First-principles data

crystal & symmetry & case & theory & remark & average electron effective mass [m₀] \\
\hline
PbSnO2 & P4mm, #99 & uniaxial strain ∥ [001]: +2% & LDA (VWN) & - & 0.28 \\
ordered In0.2Ga0.4Al0.4As & Cm, #8 & +1% biaxial strain parallel to (001) & PBE & - & 0.04 \\
HfGeSi2O8 & Immm & - & PBEsol & - & 0.36 \\
GeSi2 & Cm, #8 & uniaxial strain ∥ [010]: -0.8% & PBEsol & doubtful: the gap is so narrow that the bands may be inverted & 0.28 \\
Sc2Ge2Te5 & P-3m1, #164 & - & PBE & - & 0.46 \\
KMoS2 & P-1, #2 & uniaxial strain ∥ [100]: -2% & PBE & - & 0.56 \\
GaAlS3 & Cm, #8 & - & AM05 & doubtful & 0.60 \\
ordered Si2.5Ge0.5C2 & I-4, #82 & - & rev-vdW-DF2 & doubtful & 0.25 \\
KScSn2O6 & Amm2, #38 & at the lattice parameters of KScTi2O6 & PBE & - & 0.27 \\
ordered PbS0.5Se0.5 & P-4m2, #115 & - & PBEsol & - & 0.45 \\
LiNbO3 (lithium niobate) & C2/m, #12 & uniaxial strain ∥ [100]: +1.6% & SCAN & doubtful & 2.55 \\
ordered W0.5Mo0.5Se1.75Te0.25 & Pm, #6 & +0.75% biaxial strain parallel to (100) & rev-vdW-DF2 & doubtful & 0.67 \\
Zr3Si3N8 & R3, #146 & - & r2SCAN & - & 0.99 \\
InCu7O4 & P2/m, #10 & +1.5% biaxial strain parallel to (100) & r2SCAN & doubtful: the gap is so narrow that the bands may be inverted & 0.19 \\
ScInO3 & R3c, #161 & under an applied pressure of 12 GPa & AM05 & - & 0.41 \\
HfTi2VO8 & Pm, #6 & - & BLYP & doubtful: the gap is so narrow that the bands may be inverted & 1.45 \\
AgSbOS & P3m1, #156 & - & r2SCAN & - & 0.93 \\
VAsO5 (vanadyl arsenate) & P-1, #2 & +3% biaxial strain parallel to (001) & GLLB-SC & doubtful & 5.94 \\
Be2C (beryllium carbide) & Fm-3m, #225 & uniaxial strain ∥ [111]: -0.75% & TPSS & - & 0.29 \\
Ti2N2S & Cmc21, #36 & - & PBEsol & - & 0.96 \\
Cu2Cd3P10 & R3m & +1% uniaxial strain along [1-100] & rSCAN & doubtful & 0.24 \\
ordered Si0.5Ge0.5O2 & P21/c, #14 & +2.25% biaxial strain parallel to (001) & mBJ & - & 0.40 \\
Ga3PAsSb & Imm2, #44 & - & PBE+D3 & - & 0.04 \\
rock-salt barium sulfide & Fm-3m, #225 & +0.5% biaxial strain parallel to (001) & WC & doubtful & 0.40 \\